Relaxed structures from a DFT study of Mg on Al's site at the Al core of the 90° Shockley partial in AlAs (F-43m)

They can include metastable forms and reference structures, such as a clean host or a free molecule. Learned potentials proposed many of the starting structures, and made any amorphous part.

The defect in the dipole's cell (Al287As288Mg, charge +2, net moment 1 μB), relaxed in r2SCAN:
576
Lattice="19.6482 -19.728 0.0167 22.0094 19.728 -0.0284 0 0 16.0645" pbc="T T T"
As 10.99 -10.282 0.019
As 17.979 -10.268 0.007
Al 20.303 -9.453 0.005
As 20.334 -6.988 0.012
As 27.226 -6.998 0.01
Al 8.598 -6.173 0.007
Al 22.656 -6.168 0.009
Al 29.534 -6.207 0.03
As 36.281 -3.784 -0.007
As 22.78 -3.702 0.01
As 29.599 -3.741 0.024
Al 18.174 -2.87 0.002
Al 25.103 -2.867 0
As 18.499 -0.418 0.005
As 35.488 2.833 0.004
As 21.185 2.873 0.007
As 14.432 3.068 0.016
Al 23.521 3.71 0.001
Al 16.715 3.798 0.033
As 30.654 6.105 0.038
As 16.771 6.231 0.026
As 23.632 6.167 0.005
Al 12.17 7.035 0.005
Al 19.069 7.022 0.014
Al 25.964 6.977 0.007
Al 32.993 6.957 0.001
As 25.995 9.44 0
As 12.16 9.464 0.006
As 19.076 9.471 0.014
Al 14.466 10.247 0.042
Al 21.376 10.292 0.001
Al 28.322 10.254 0.008
As 28.288 12.719 -0.011
As 21.329 12.751 -0.008
Al 16.725 13.498 0.001
Al 23.636 13.569 -0.015
Al 30.638 3.625 0.1
As 14.432 12.688 0.083
Al 31.918 -3.012 0.234
Al 13.95 0.702 0.355
As 32.478 -0.605 0.743
Al 11.618 0.646 1.474
As 34.783 -0.61 1.743
As 12.257 -3.612 1.908
As 28.839 -0.474 1.947
Al 24.345 0.425 1.94
Al 39.353 0.437 1.942
As 10.997 2.985 1.95
Al 6.516 3.749 1.934
As 22.04 19.313 1.932
As 17.002 -16.839 1.999
Al 19.318 -16.014 1.996
As 19.189 -13.557 2.005
As 26.084 -13.535 1.991
Al 14.485 -12.761 2.013
Al 21.501 -12.74 2
As 14.474 -10.275 2.008
As 21.457 -10.281 2.009
As 28.338 -10.256 2.01
Al 23.765 -9.461 2.006
Al 30.652 -9.499 2.025
Al 9.827 -9.427 2.031
Al 16.81 -9.444 2.014
As 30.64 -7.07 2.026
As 16.84 -6.967 2.019
As 23.786 -7.002 2.013
As 9.838 -6.935 2.014
Al 19.183 -6.159 2.018
Al 26.092 -6.184 2.013
Al 12.187 -6.096 1.974
As 5.027 -3.69 2.013
As 19.302 -3.691 2.022
As 26.185 -3.722 2.009
Al 35.149 -3.041 2.018
Al 21.65 -2.866 2.01
Al 28.492 -2.931 2.022
Al 7.352 -2.841 2.026
Al 14.681 -2.836 2.008
As 21.981 -0.412 1.992
Al 4.632 0.421 2.006
As 4.255 2.867 1.982
As 17.771 2.877 2.032
As 24.687 2.872 1.998
Al 34.208 3.581 2.016
Al 20.077 3.711 2.026
Al 27.058 3.674 2.005
Al 13.259 3.846 2
As 27.14 6.141 2.01
As 34.157 6.076 1.999
As 20.183 6.168 2.021
As 13.309 6.271 2.025
Al 29.487 6.947 2.049
Al 8.718 7.04 1.969
Al 15.619 7.019 2.032
Al 22.493 7 2.016
As 29.513 9.432 2.018
As 15.62 9.457 2.043
As 22.523 9.461 2.011
Al 17.918 10.27 2.022
Al 24.84 10.281 2.007
As 17.873 12.721 2.019
As 24.807 12.746 1.996
Al 20.163 13.557 2.001
Al 27.127 13.571 1.997
As 20.046 16.016 1.981
Al 22.333 16.854 1.97
Al 32.932 -6.292 2.132
As 7.009 -0.379 2.068
As 15.214 -0.426 2.117
Al 17.502 0.423 2.068
As 31.771 2.779 2.155
As 32.888 -3.858 2.272
Al 31.073 0.412 2.478
As 11.709 -0.388 3.751
As 38.139 -0.416 3.896
Al 27.685 0.414 3.901
Al 35.753 0.421 3.876
Al 9.899 3.844 3.948
As 20.462 -16.851 4.008
Al 22.757 -16.019 4.005
As 15.688 -13.56 4.016
As 22.64 -13.567 4.014
Al 18.017 -12.736 4.014
Al 24.935 -12.743 4.01
As 10.994 -10.293 4.03
As 17.98 -10.271 4.019
As 24.889 -10.294 4.019
Al 20.305 -9.456 4.019
Al 27.184 -9.481 4.019
Al 13.318 -9.42 4.018
As 20.333 -6.992 4.023
As 27.179 -7.045 4.025
As 13.337 -6.931 4.008
Al 29.493 -6.328 4.032
Al 22.654 -6.172 4.021
Al 8.677 -6.054 4.021
Al 15.69 -6.13 4.037
As 29.482 -3.911 4.014
As 36.286 -3.763 4.046
As 22.768 -3.709 4.019
As 8.699 -3.533 4.011
Al 3.792 -2.888 4.006
Al 18.172 -2.856 4.039
Al 25.088 -2.882 4.013
Al 11.158 -2.799 3.952
As 3.453 -0.433 3.971
As 25.376 -0.425 3.983
Al 1.131 0.423 3.971
Al 20.895 0.422 4.041
As 28.21 2.834 4.035
As 14.327 2.881 3.987
As 21.208 2.872 4.027
As 35.471 2.862 4.002
As 7.616 3.023 3.986
Al 16.633 3.704 4.029
Al 23.539 3.708 4.013
Al 37.815 3.705 3.976
As 16.726 6.159 4.035
As 23.65 6.17 4.017
As 9.865 6.27 3.977
Al 32.995 6.946 4.015
Al 12.167 7.048 4.024
Al 19.032 6.981 4.026
Al 25.98 6.992 4.016
As 19.056 9.436 4.025
As 12.153 9.477 4.03
As 26.021 9.464 4.011
Al 21.358 10.27 4.017
Al 28.352 10.299 4.018
As 21.315 12.73 4.008
As 28.353 12.787 4
Al 16.724 13.51 4.035
Al 23.62 13.552 4
As 23.498 16.012 3.982
Al 18.884 16.857 3.978
As 15.789 -3.657 4.056
As 18.543 -0.41 4.104
Al 14.045 0.423 4.097
Al 7.946 0.624 4.115
As 30.65 6.1 4.08
Al 14.469 10.228 4.057
As 14.449 12.66 4.098
Al 30.624 3.62 4.15
Al 31.694 -3.036 4.274
As 31.176 -0.62 4.808
Al 10.488 0.665 5.532
As 28.862 -0.618 5.783
As 34.814 -0.475 5.917
Al 39.309 0.425 5.922
As 22.013 19.314 5.946
As 16.977 -16.848 6.016
Al 19.299 -16.021 6.02
As 19.177 -13.562 6.027
As 26.078 -13.53 6.031
Al 14.521 -12.724 6.03
Al 21.491 -12.745 6.028
As 14.492 -10.251 6.027
As 21.446 -10.286 6.032
As 28.338 -10.257 6.028
Al 23.755 -9.47 6.032
Al 9.829 -9.43 6.036
Al 16.826 -9.439 6.031
As 16.858 -6.972 6.036
As 23.769 -7.014 6.035
As 9.837 -6.937 6.027
Al 19.195 -6.162 6.036
Al 26.076 -6.214 6.036
Al 12.179 -6.085 6.028
As 26.144 -3.762 6.031
As 5.007 -3.712 6.007
As 19.318 -3.701 6.041
As 12.234 -3.59 6.033
Al 28.454 -3.037 6.012
Al 7.327 -2.863 5.995
Al 21.662 -2.871 6.035
Al 35.126 -2.938 6.036
As 6.818 -0.431 5.999
As 22.005 -0.421 6.045
Al 4.509 0.422 5.99
Al 24.333 0.436 6.015
As 4.24 2.875 6
As 17.744 2.868 6.037
As 24.674 2.881 6.028
As 10.978 3.003 5.956
Al 20.064 3.698 6.028
Al 27.031 3.697 6.022
Al 34.288 3.693 6.046
Al 6.503 3.756 6.026
Al 13.291 3.757 6
As 13.295 6.2 6.018
As 20.173 6.158 6.031
As 27.132 6.159 6.03
As 34.206 6.155 6.021
Al 8.717 7.034 5.994
Al 15.601 6.99 6.042
Al 22.488 6.988 6.023
As 22.518 9.45 6.023
As 29.51 9.447 6.031
Al 17.911 10.246 6.032
Al 24.836 10.269 6.018
As 17.875 12.695 6.03
As 24.799 12.733 6.006
Al 20.158 13.555 6.012
Al 27.118 13.553 6.001
As 20.036 16.017 5.99
Al 22.323 16.854 5.984
Al 30.647 -9.481 6.052
As 30.638 -7.047 6.06
Al 32.941 -6.285 6.116
Al 14.64 -2.799 6.079
Al 17.344 0.427 6.096
Al 29.476 6.969 6.064
As 15.61 9.433 6.061
As 32.906 -3.848 6.199
As 14.943 -0.345 6.231
As 31.952 2.834 6.172
Al 32.598 0.457 6.484
As 10.181 -0.43 7.685
Al 10.831 -2.819 7.941
Al 27.928 0.418 7.92
Al 35.97 0.399 7.881
As 20.465 -16.855 8.028
Al 22.765 -16.026 8.037
As 15.69 -13.557 8.04
As 22.651 -13.568 8.036
Al 18.016 -12.733 8.04
Al 24.945 -12.728 8.046
As 10.992 -10.283 8.048
As 17.98 -10.268 8.043
As 24.908 -10.274 8.042
Al 20.303 -9.452 8.042
Al 27.209 -9.453 8.041
Al 13.319 -9.426 8.04
As 20.334 -6.988 8.048
As 27.225 -7 8.045
As 13.347 -6.94 8.031
Al 8.606 -6.165 8.035
Al 22.656 -6.167 8.045
Al 15.7 -6.145 8.047
As 36.278 -3.788 8.024
As 8.517 -3.704 8.02
As 22.779 -3.701 8.045
Al 3.801 -2.884 8.018
Al 25.103 -2.867 8.034
As 3.473 -0.426 8.033
As 25.539 -0.42 7.964
As 38.278 -0.43 7.964
Al 1.122 0.417 8.006
Al 7.91 0.405 8
Al 20.867 0.423 8.036
As 35.488 2.832 8.037
As 7.65 2.868 7.994
As 21.189 2.871 8.04
As 28.242 2.855 8.008
As 14.405 3.003 8.03
Al 23.523 3.709 8.034
Al 37.814 3.709 8.012
Al 9.878 3.815 7.976
Al 16.691 3.765 8.042
As 9.858 6.244 7.995
As 16.753 6.204 8.049
As 23.634 6.166 8.036
Al 12.164 7.019 8.019
Al 19.054 7.007 8.039
Al 25.966 6.978 8.038
Al 32.995 6.957 8.031
As 12.156 9.449 8.029
As 25.997 9.441 8.031
As 19.066 9.457 8.043
Al 21.367 10.282 8.03
Al 28.325 10.257 8.039
As 21.319 12.741 8.021
As 28.294 12.724 8.016
Al 16.722 13.493 8.031
Al 23.626 13.559 8.012
As 23.504 16.02 7.992
Al 18.887 16.834 8.004
Al 29.532 -6.207 8.062
As 15.812 -3.677 8.06
As 29.598 -3.741 8.055
Al 18.185 -2.872 8.055
As 18.526 -0.423 8.061
Al 30.639 3.625 8.131
As 30.655 6.106 8.069
Al 14.46 10.239 8.067
As 14.429 12.681 8.112
Al 31.917 -3.012 8.265
Al 13.892 0.623 8.319
As 32.479 -0.606 8.775
Al 11.544 0.628 9.421
As 34.783 -0.612 9.777
As 11.008 2.988 9.945
As 17 -16.842 10.037
Al 19.314 -16.016 10.039
As 19.188 -13.559 10.043
As 26.099 -13.573 10.04
Al 14.483 -12.763 10.049
Al 21.499 -12.741 10.044
As 14.474 -10.277 10.048
As 21.457 -10.282 10.046
As 28.342 -10.276 10.044
Al 23.765 -9.46 10.049
As 23.787 -7.001 10.049
As 9.833 -6.939 10.042
Al 26.093 -6.185 10.048
Al 12.165 -6.045 10.009
As 4.993 -3.713 10.031
As 26.187 -3.723 10.042
As 12.19 -3.527 9.957
Al 35.149 -3.043 10.05
Al 7.31 -2.878 10.037
Al 21.656 -2.867 10.05
As 28.841 -0.474 9.979
As 21.99 -0.414 10.038
Al 4.619 0.413 10.042
Al 24.352 0.425 9.978
Al 39.346 0.435 9.987
As 4.277 2.863 10.023
As 24.688 2.871 10.032
Al 34.207 3.581 10.049
Al 6.563 3.7 10.022
Al 27.059 3.673 10.038
Al 13.252 3.87 9.973
As 27.139 6.14 10.042
As 34.156 6.076 10.031
As 20.177 6.166 10.048
As 13.308 6.286 10.045
Al 8.728 7.014 10.018
Al 22.489 6.995 10.044
As 29.512 9.429 10.049
As 22.516 9.455 10.04
Al 24.833 10.272 10.036
As 17.871 12.721 10.05
As 24.794 12.735 10.024
Al 20.162 13.555 10.032
Al 27.112 13.552 10.022
As 20.043 16.014 10.013
Al 22.331 16.85 10.004
As 22.028 19.309 9.993
Al 30.652 -9.507 10.051
Al 9.828 -9.43 10.057
Al 16.811 -9.449 10.052
As 30.64 -7.076 10.054
As 16.845 -6.974 10.063
Al 19.186 -6.164 10.058
As 19.31 -3.696 10.07
Al 28.494 -2.932 10.055
Al 14.642 -2.847 10.061
As 6.976 -0.424 10.078
As 15.175 -0.423 10.131
Al 17.499 0.429 10.1
As 17.758 2.881 10.057
Al 20.073 3.71 10.051
Al 29.487 6.945 10.079
Al 15.62 7.025 10.051
As 15.619 9.46 10.07
Al 17.917 10.271 10.051
Al 32.931 -6.295 10.161
As 31.77 2.779 10.187
As 32.887 -3.86 10.303
Al 31.075 0.412 10.51
As 10.775 -0.307 11.651
Al 10.919 -2.753 11.949
As 38.134 -0.418 11.937
Al 27.689 0.414 11.935
Al 35.75 0.42 11.911
As 20.476 -16.853 12.043
Al 22.777 -16.03 12.044
As 22.65 -13.575 12.049
Al 24.95 -12.758 12.047
Al 18.015 -12.74 12.049
Al 13.309 -9.407 12.047
As 13.321 -6.908 12.032
As 29.485 -3.915 12.046
As 8.581 -3.647 12.034
Al 3.796 -2.892 12.041
Al 25.094 -2.882 12.046
As 3.483 -0.436 12.026
As 25.383 -0.425 12.019
Al 1.154 0.423 12.017
Al 8.285 0.451 11.975
As 7.73 2.87 12.014
As 35.467 2.861 12.036
As 14.322 3.036 12.029
Al 23.534 3.704 12.044
Al 37.812 3.702 12.011
Al 9.97 3.786 12.014
As 9.887 6.227 12.015
As 23.641 6.165 12.048
Al 32.994 6.947 12.046
Al 25.972 6.981 12.048
As 26.005 9.448 12.043
Al 21.364 10.277 12.049
Al 28.334 10.271 12.05
As 21.317 12.735 12.04
As 28.315 12.747 12.03
Al 23.623 13.554 12.032
As 23.501 16.013 12.015
Al 18.887 16.857 12.012
As 15.687 -13.564 12.05
As 10.99 -10.291 12.062
As 17.981 -10.276 12.054
As 24.895 -10.306 12.053
Al 20.305 -9.46 12.054
Al 27.191 -9.49 12.051
As 27.182 -7.052 12.056
As 20.338 -6.997 12.058
Al 29.496 -6.333 12.063
Al 22.656 -6.172 12.055
Al 8.631 -6.125 12.05
Al 15.682 -6.131 12.07
As 36.287 -3.761 12.079
As 15.772 -3.654 12.093
As 22.775 -3.71 12.054
Al 18.163 -2.859 12.075
As 18.52 -0.408 12.14
Al 20.888 0.424 12.076
Al 14.256 0.634 12.079
As 28.211 2.834 12.068
As 21.198 2.872 12.056
Al 16.666 3.759 12.052
As 30.649 6.1 12.112
As 16.737 6.201 12.064
Al 19.047 6.999 12.055
Al 12.168 7.054 12.056
As 19.062 9.45 12.056
As 12.154 9.482 12.058
Al 14.472 10.231 12.088
As 14.45 12.663 12.128
Al 16.726 13.512 12.067
Al 30.624 3.62 12.182
Al 31.695 -3.039 12.306
As 31.178 -0.622 12.839
As 28.865 -0.62 13.816
As 16.981 -16.848 14.047
Al 19.304 -16.024 14.048
As 26.108 -13.574 14.047
As 14.489 -10.249 14.05
Al 12.15 -6.053 14.04
As 5.008 -3.709 14.048
As 12.141 -3.538 14.016
Al 28.458 -3.039 14.043
Al 7.326 -2.864 14.041
As 34.811 -0.476 13.951
As 7.024 -0.406 13.952
Al 4.66 0.413 13.989
Al 24.332 0.436 14.046
Al 39.317 0.426 13.956
Mg 11.483 0.49 14.02
As 4.29 2.861 14.022
As 11.055 3 14.033
Al 6.576 3.695 14.02
Al 8.736 7.018 14.023
As 24.798 12.735 14.04
Al 20.167 13.564 14.047
Al 27.118 13.553 14.038
As 20.046 16.025 14.024
Al 22.335 16.858 14.02
As 22.026 19.316 13.982
As 19.179 -13.565 14.058
Al 14.518 -12.723 14.059
Al 21.493 -12.749 14.055
As 21.449 -10.289 14.063
As 28.346 -10.269 14.058
Al 23.757 -9.47 14.057
Al 30.65 -9.483 14.086
Al 9.825 -9.437 14.071
Al 16.824 -9.441 14.061
As 16.857 -6.974 14.062
As 23.772 -7.014 14.065
As 30.64 -7.049 14.093
As 9.824 -6.948 14.06
Al 32.942 -6.286 14.149
Al 19.195 -6.165 14.065
Al 26.079 -6.215 14.065
As 26.148 -3.763 14.063
As 19.321 -3.703 14.067
Al 21.664 -2.872 14.064
Al 35.126 -2.939 14.069
Al 14.562 -2.817 14.083
As 22.002 -0.422 14.074
Al 17.324 0.465 14.114
As 17.733 2.896 14.07
As 24.671 2.881 14.059
Al 20.067 3.705 14.06
Al 27.029 3.695 14.055
Al 34.285 3.694 14.079
Al 13.278 3.867 14.09
As 20.174 6.165 14.064
As 27.129 6.156 14.062
As 34.203 6.156 14.053
As 13.328 6.286 14.06
Al 15.633 7.033 14.084
Al 22.49 6.991 14.056
Al 29.474 6.965 14.097
As 29.505 9.441 14.065
As 15.626 9.467 14.096
As 22.518 9.453 14.056
Al 17.927 10.266 14.067
Al 24.836 10.27 14.052
As 17.884 12.711 14.063
As 32.907 -3.848 14.232
As 14.807 -0.325 14.239
As 31.95 2.834 14.205
Al 32.596 0.456 14.518
Al 35.97 0.4 15.911
As 20.477 -16.855 16.05
Al 22.778 -16.032 16.043
Al 24.951 -12.731 16.042
As 13.341 -6.939 16.031
As 15.798 -3.668 16.049
Al 10.831 -2.858 16.045
As 10.223 -0.509 15.975
As 3.547 -0.412 16.026
As 25.538 -0.421 15.994
As 38.277 -0.429 15.992
Al 1.172 0.42 16.019
Al 7.992 0.42 16.038
Al 27.927 0.418 15.951
As 7.689 2.878 16.035
As 28.241 2.854 16.04
Al 37.815 3.71 16.04
Al 9.929 3.819 16.006
As 9.87 6.25 16.039
As 23.521 16.032 16.031
Al 18.89 16.836 16.036
As 15.689 -13.555 16.068
As 22.657 -13.572 16.057
Al 18.016 -12.733 16.068
As 24.911 -10.276 16.061
Al 27.211 -9.451 16.063
Al 13.317 -9.424 16.058
Al 15.693 -6.14 16.063
As 8.51 -3.721 16.064
Al 3.823 -2.874 16.059
Al 20.852 0.426 16.053
